First-principles data

With r²SCAN+rVV10, we obtain for the Pb_In defect (next to 1 As and 3 Sb) in triclinic In3Ga2AsSb4 (space group P1, #1) (substituted fraction x = 1/9) (remark: doubtful) a substitution energy of 1.11 eV. With DFT-PBEsol, we obtain for Cd4HgSeTe4 (space group Cm) a Debye temperature from elastic wave velocities of 158.2 K.